Calculated properties

formula; symmetry; case; experiment; functional; remark; result
bixbyite indium oxide; -; point defect Al_i; -; DD-RSH-CAM + a hydrogenic model with r2SCAN's band mass; "a lower state may be missing; the host's gap may be too wide; this method missed its lab check"; "transition level above valence band (+3/+2) 3.45 eV; transition level below conduction band (+3/+2) 0.23 eV; transition level above valence band (+2/+1) 3.58 eV; transition level below conduction band (+2/+1) 0.10 eV; transition level above valence band (+1/0) 3.65 eV; transition level below conduction band (+1/0) 0.03 eV"
the reaction CoCp2* → Co(cyclo[CCHCHCHCH])(Cp)* + H* on Al/Co-terminated CoAl(110); -; -; -; harmonic transition-state theory on r2SCAN+rVV10//rev-vdW-DF2; "the same calculation in rev-vdW-DF2 missed its lab check on barriers; the energy of spin polarization is rev-vdW-DF2's; the slab's lower magnetic state isn't used"; log10 of the backward rate constant in s⁻¹ (300 °C, per site at unit coverages) -3.4
one Sn atom on suspended single-layer 1H-MoSe2 with two adjacent Se2 double vacancies, each an empty column; -; relaxed adsorbed position, 77 atoms per periodic cell of the sheet; -; r2SCAN+rVV10; -; "highest filled level relative to the vacuum (on the atom's side) -5.38 eV; lowest empty level relative to the vacuum (on the atom's side) -4.65 eV"
Ti(NMe2)4 adsorbed on Ru(0001), with a full layer of H in fcc hollows; -; coverage 0.99 per nm², intact; -; r2SCAN+rVV10; at best metastable, as a reacted form is lower in r2SCAN+rVV10; "deformation energy of the surface 0.01 eV; deformation energy of the adsorbate 0.12 eV; interaction energy of the deformed adsorbate and surface -1.05 eV; nonlocal dispersion term of the adsorption energy -0.80 eV"
dissociation of an isolated TaS2 molecule into TaS and S⁻ upon capture of a free electron; -; -; -; r2SCAN-D4//ωB97X-D3(BJ); "not checked against measurements; a ground state's spin is unsure"; thermochemical threshold energy at 0 K 3.59 eV
scission of the Si–N bond in a corner Si(NH2)-NH moiety of the Si4(NH)6 cage, a molecular model of silicon nitride with H substituents at the remaining corners, by aqueous HF2⁻; -; 1 M etchant, 3 more waters treated explicitly, associative channel; -; ωB97M-V/C-PCM//B3LYP-D4; "this method missed its lab check; the change with temperature is unreliable; ωB97M-V's Si-N barriers are far below those from measured etch rates"; log10 of the Eyring rate per bond in s⁻¹ (80 °C, 1 mol/L of etchant) 2.4
layered hexagonal (held flat) Al0.67Sc0.33N with Ga on 25% of the cation sites; -; stress-free, one quasi-random Al20Sc16Ga12N48 cell; -; r2SCAN+rVV10; -; "mean Bader charge of Al 2.51 e; mean Bader charge of Ga 1.68 e; mean Bader charge of Sc 1.89 e; mean Bader charge of N -2.09 e"
amorphous Ga2O3; -; "Ga atom (bonded to 5 O; 3.80 Å from the defect) at an O vacancy (charge +2; the missing O was bonded to 3 Ga; nearest metals Ga at 2.3 Å, Ga at 2.4 Å, Ga at 2.7 Å, Ga at 3.0 Å and Ga at 3.3 Å)"; -; LAK on r2SCAN geometries; "such values missed their lab check; a learned potential made the glass"; quadrupole coupling C_Q of ⁷¹Ga -18.1 MHz
HN(CH3)2(ads) on TiN(100) with N/Ti termination; -; -; -; rev-vdW-DF2; this method missed its lab check; "adsorption energy (negative if bound) -1.03 eV; formation energy (against CH4(g), NH3(g) and H2(g)) 0.86 eV"
nickel monosilicide; Pnma; Ga diffusing by the vacancy mechanism, at a Si lattice site with a paired Si vacancy, cell axes ordered b < a < c, rich limits bounded by the pure elements or by spontaneously forming vacancies, no competing compounds included; -; r²SCAN; "this method missed its lab check; an upper bound; diffusion in real samples may be far faster"; "activation energy of diffusion with equilibrium vacancies (Ni-rich) 2.23 eV; activation energy of diffusion with equilibrium vacancies (Si-rich) 3.18 eV"
BaNi2Al9; P6/mmm; geometry optimized at the r²SCAN level; -; r2SCAN + Boltzmann transport with a constant relaxation time; "this method missed its lab check on Hall coefficients for a constant mean free path; a component's sign depends on the scattering that is assumed"; "ordinary weak-field Hall coefficient at 295 K (negative if electron-like) (field along a) 5.34 ×10⁻¹⁰ m³/C; ordinary weak-field Hall coefficient at 295 K (negative if electron-like) (field along c) 3.80 ×10⁻¹⁰ m³/C; ordinary weak-field Hall coefficient at 295 K (negative if electron-like) (averaged over directions) 4.82 ×10⁻¹⁰ m³/C"
third transition state in the aqueous cleavage of the Ge-O bond of GeCl3-OGeH3 (a cluster model of GeO2) by HF with H3O⁺; -; "3 further explicit waters, etchant at 1 mol/L, its parts already together, associative path; at this point: Ge-O forms and H transfer"; -; ωB97M-V/SMD//B3LYP-D4; -; "Ge-O Wiberg bond order (bond to the leaving group) 0.53; intrinsic atomic orbital charge on the central Ge 1.30 e; intrinsic atomic orbital charge on the leaving O -0.74 e; Ge-O Wiberg bond order (forming bond) 0.05"
Si substituting for one Al atom at a depth of 4.0 Å in Al-terminated Al3Ti(110); -; -; -; RPBE on rescaled rev-vdW-DF2 geometries; the same calculation in rev-vdW-DF2 missed its lab check on pure metals; substitution energy (Si taken from solid Si, Al returned to solid Al) -0.27 eV
nickel monoaluminide; Pm-3m; Na diffusing by the vacancy mechanism, replacing aluminum, with an aluminum-site vacancy as its partner; -; RPBE on r2SCAN geometries; "the same calculation in r2SCAN missed its lab check; an upper bound"; activation energy of diffusion at a fixed vacancy concentration 1.62 eV
atomic Ir adsorbed on Ir(111) precovered with 7.8 CO per nm²; -; A = 1.03 nm²; -; rev-vdW-DF2; -; "net Bader charge on the adsorbate 0.26 e; work function change on adsorption -0.01 eV; highest harmonic wavenumber of the adsorbate 192 cm-1"
magnesium and silicon co-doped GaN, rocksalt phase, at 16.7% and 16.7% of the cation sites, respectively; -; 0 GPa, Ga32Mg8Si8N48 quasirandom supercell, single configuration; -; PBEsol; not checked against measurements; lattice constant a 4.193 Å
HF adsorbed on α-cristobalite SiO2(101) with 4.9 × 10¹⁴ single silanols per cm²; -; coverage 0.61 × 10¹⁴ cm⁻², molecular state; -; r2SCAN+rVV10; -; "net Bader charge on the adsorbate -0.04 e; vacuum level shift on adsorption 0.08 eV"
MoO(OH)Br2(ads) → MoOBr2(ads) + OH(ads) on hexagonal MoSi2(10-11) (Si termination); -; -; -; harmonic transition-state theory on optB88-vdW//rev-vdW-DF2; the same calculation in rev-vdW-DF2 missed its lab check on barriers; "log10 of the forward rate constant in s⁻¹ (200 °C) 9.8; log10 of the forward rate constant in s⁻¹ (300 °C) 10.3; log10 of the forward rate constant in s⁻¹ (400 °C) 10.7; log10 of the backward rate constant in s⁻¹ (300 °C, per site at unit coverages) 2.6"
dissociation of adsorbed Ta(CH3) into adsorbed Ta and adsorbed CH3 on the Si-terminated TaSi2(10-12) surface; -; -; -; RPBE//rev-vdW-DF2; "an earlier saddle may be higher; no saddle, and the path may rise further; the top lies below the separated reactants or products"; energy of the proposed path's top above the adsorbed reactant 0.52 eV
pentatitanium trisilicide(10-10) surface; P63/mcm; outer planes as cut: Ti2/Ti2Si2/Ti2/Ti2 at depths of 0.0/1.6/3.2/3.8 Å; Ti5Si3 (P63/mcm): work function = 3.71 eV; rev-vdW-DF2; not checked against measurements; work function 4.04 eV
gaseous YHCl2⁻; -; doublet, anion of: dichlorohydridoyttrium; -; ωB97X-D3(BJ); -; zero-point energy 0.164 eV
pristine W(110); -; F atom (bonded to 3 W of the surface) of reacted HF (split into F (on W) and H (on W)), coverage = 0.88/nm2; -; PBEsol ΔSCF on r2SCAN+rVV10 geometries; "its lab check passed, but had no case like this; other products may be lower"; core-level F 1s binding energy (from the Fermi level, calibrated to one measured line) 684.92 eV
InGaZnO4 (amorphous, low density, 5.53 g/cm³); -; "Ga atom (neighbours O at 1.80, 1.89 and 1.90 Å; H at 1.58 Å; nearest metal In at 3.05 Å; 1.58 Å from the defect) at an O vacancy holding one H (charge +1; as H on metal; the missing O was bonded to 1 In, 2 Ga and 1 Zn; nearest metals Ga at 1.7 Å, In at 2.5 Å, Ga at 2.6 Å, Zn at 2.7 Å and Ga at 3.4 Å)"; -; HSE06 ΔSCF on r2SCAN geometries; "not checked against measurements; a learned potential made the glass; without the cell's charged background, about 0.2 eV higher per unit of positive charge"; core-level Ga 2p binding-energy shift (relative to its element's mean in the defect-free film) -0.31 eV
silicon; -; Au_Si-C_Si pair, charge -1, spin 1, about C3v symmetry, nucleus: Si with 4 Si at 2.36 Å, 7.69 Å from the atom with the most spin, mean of 6 alike; -; DD-PBE0 on HSE06 geometries; the isotropic part lacks core polarization; "isotropic ²⁹Si hyperfine coupling a -3.83 MHz; axial ²⁹Si hyperfine coupling b (A∥ = a + 2b) -0.96 MHz"
germanium; -; interstitial K diffusion, path: the lowest for long-range travel, charge +1; -; r²SCAN; this method missed its lab check; "migration barrier at a hydrostatic volume change of -1.5% 1.407 eV; migration barrier at a hydrostatic volume change of +1.5% 1.346 eV; migration barrier at -2% biaxial strain in the (001) plane in the most favourable orientation 1.419 eV; migration barrier at +2% biaxial strain in the (001) plane in the most favourable orientation 1.316 eV; migration barrier at -1% strain under uniaxial stress along [110] in the most favourable orientation 1.326 eV; migration barrier at +1% strain under uniaxial stress along [110] in the most favourable orientation 1.302 eV"
iridium on the aluminum sublattice at the asymmetric Σ75 boundary between (3 -4 0) and (2 -11 10) grains of CsCl-type IrAl misoriented by 52.2°; -; energetically preferred among the arrangements tried, N_antisite/A = 2.98 nm⁻²; -; PBEsol with spin–orbit coupling + Landauer transport; "the same calculation in r2SCAN missed its lab check on pure metals' clean boundaries; includes any change in the boundary's own structure; may not be converged"; specific resistance added to the clean boundary's -0.87 fΩ m²
layer of atomically adsorbed N on the (010) facet of ScSi terminated by scandium and silicon (indexed with c < a < b); -; A = 1.16 nm²; -; rev-vdW-DF2; "not checked against measurements; the surface itself rearranges; lies above a mixture of thinner and denser layers in rev-vdW-DF2"; "mean formation energy per adsorbate (6.9 per nm², against N2(g)) -1.18 eV; mean formation energy per adsorbate (8.6 per nm², against N2(g)) -1.27 eV"
the gas-phase dissociative electron attachment e⁻ + AlCl(PH3) → Al(PH3) + Cl⁻; -; -; -; r2SCAN-D4//ωB97X-D3(BJ); not checked against measurements; thermochemical threshold energy at 0 K 1.24 eV
polar o-HfO2 with 6.25% of the cations replaced by Ti; -; (111) film, -1% biaxial strain, one Hf30Ti2O64 SQS, lowest-barrier unconstrained switching path found, 32 f.u.; -; LDA; not checked against measurements; switching barrier 38.3 meV per formula unit
Si–O bond-breaking reaction of Si(OH)F2-OSiH3 (SiO2 cluster model) in water with NH2OH as the O-nucleophile; -; 1 M etchant, 3 more waters treated explicitly, associative channel; -; ωB97M-V/C-PCM//B3LYP-D4; this method missed its lab check; "Gibbs energy of the reactant complex relative to the separated reactants (25 °C) 13.6 kJ/mol; Gibbs energy of the first transition state relative to the separated reactants (Si-O forms, 25 °C) 36.2 kJ/mol; Gibbs energy of the first intermediate relative to the separated reactants (adduct, 25 °C) 3.9 kJ/mol; Gibbs energy of the second transition state relative to the separated reactants (Si-O forms, 25 °C) 41.0 kJ/mol; Gibbs energy of the second intermediate relative to the separated reactants (adduct, 25 °C) 34.3 kJ/mol; Gibbs energy of the third transition state relative to the separated reactants (3 H transfers, 25 °C) 70.1 kJ/mol"
freestanding (101)-oriented tetragonal ZrO2 (P42/nmc) thin film with a thickness of 5 cation layers; -; orientation given for a 3.6 × 3.6 × 5.2 Å bulk cell, excess oxygen bound as peroxide, 4 O per 45 Å² cell on each surface; -; r2SCAN+rVV10; "not checked against measurements; the k-mesh can miss a band edge"; "ionisation energy (face with the higher vacuum level) 7.44 eV; ionisation energy (face with the lower vacuum level) 7.29 eV; electron affinity (face with the higher vacuum level) 4.20 eV; electron affinity (face with the lower vacuum level) 4.06 eV; theoretical band gap (counting any surface states) 3.24 eV"
a regular Hf-O bond near the interface of amorphous HfO2 on amorphous In2O3; -; 1.5 Å into the amorphous HfO2 from interface 2, total charge 0, reaction: Hf-O + H2O → Hf-OH + H-O; -; r²SCAN; "one path at one site in one model; the bonds that change differ from those named; not checked against measurements"; "forward barrier 0.77 eV; reverse barrier 0.33 eV; reaction energy (final less initial state) 0.44 eV"